A Re dopant on a La site in hexagonal La₂O₃ was studied in DD-RSH-CAM (remark: a further charge may be stable), where its most positive stable charge equals 4 e and its lowest stable defect charge state equals -4 e.
Within r²SCAN ΔSCF on r²SCAN+rVV10 geometries, a Cl atom (bonded to 3 Mo of the surface; one of 2 alike) of the adsorbed product of the step WCl4* → WCl3* + Cl* (earlier: WCl5 dissociates at its bond to Cl) on bare Mo(110) (coverage 0.89 per nm²) (remark: its lab check passed, but had no case like this; the product may have lower forms) is found to have a Cl 2p3/2 binding energy (referenced to the Fermi level, calibrated to one measured line) of 199.28 eV.
A W dopant on an As site in monoclinic As₂Se₃ (C2/m, no. 12) (on the 4i site with 6 Se neighbours at a mean 2.68 Å, with the pure elements as reservoirs) was studied in DFT-HSE06 (remark: a hybrid suits this metal reservoir poorly; not checked against measurements), where its ΔHf (EF = E_VBM + Eg/2) equals -0.17 eV, its stable charge state q at midgap EF equals 1 e, its E_form at the VBM (q = +3) equals -1.39 eV, its E_form at the VBM (q = +1) equals -0.68 eV, its E_form at the VBM (q = -1) equals 0.93 eV and its E_form at the VBM (q = -4) equals 3.84 eV.
Within DFT-HSE06, a Mn dopant on a Hf site in m-HfO₂ (charge -1, spin 2, about C1 symmetry, nucleus: Hf with 7 O at 2.04 to 2.27 Å, 3.3 Å from the atom with the most spin) (remark: hardly checked against measurements for such a metal; the isotropic part lacks core polarization) is found to have an A_iso(¹⁷⁷Hf) of 2.53 MHz and a ¹⁷⁷Hf anisotropic hyperfine parameter b (A∥ = a + 2b) of 0.20 MHz.
Within r²SCAN+rVV10, a freestanding corundum-type Ga₂O₃ (α phase, R3̄c) nanosheet with (011̄2) faces and a thickness of 7 cation layers (indexed on a 5.0 × 5.0 × 13.4 Å cell, bare) (remark: not checked against measurements) is found to have an average bond length of 2-fold coordinated O at the surface with the higher vacuum level of 1.80 angstrom, a mean atoms-in-molecules (AIM) charge per O atom bonded to 2 cations at the face whose vacuum level lies higher of -1.16 e, an average bond length of 3-fold coordinated O at the surface with the higher vacuum level of 1.91 angstrom and a mean atoms-in-molecules (AIM) charge per O atom bonded to 3 cations at the face whose vacuum level lies higher of -1.26 e.
Within DFT (LDA), antipolar orthorhombic (Pbca) Hf0.5Zr0.5O2 with La on 3.12% of the cation sites, Al on 3.12% of the cation sites and compensating vacancies on 1.56% of the O sites (stress-free, one quasi-random Hf15Zr15LaAlO63 cell) (remark: not checked against measurements) is found to have an energy difference from the polar Pca2_1 phase, E − E(Pca2_1) of -18.5 meV per formula unit.
Within DLPNO-CCSD(T)/CBS//B3LYP-D4 plus ωB97M-V/SMD solvation with no outer waters and a literature proton hydration energy, the acid dissociation [Pb(NH₂OH)(H₂O)₅]²⁺ ⇌ [Pb(NH₂OH)(OH)(H₂O)₄]⁺ + H⁺ in water (ligand, in any protonation state: hydroxylamine) (remark: the same calculation in ωB97M-V/SMD missed its lab check; the method's mean absolute error on like measurements is 4.4 log units) is found to have an ionisation constant pKa at 25 °C of 7.0.
Cu_Ga near the a-Al₂O₃/a-InGaZnO₄ interface (1.9 Å into the amorphous InGaZnO4 from interface 1) was studied in HISS (remark: one site in one model; shallow levels aren't counted; includes a wider rearrangement of the stack; its depth differs with its charge), where its stable charge state at the VBM of amorphous InGaZnO₄ equals 2 e and its stable charge state with the Fermi level at the conduction band minimum of a-InGaZnO₄ equals -1 e.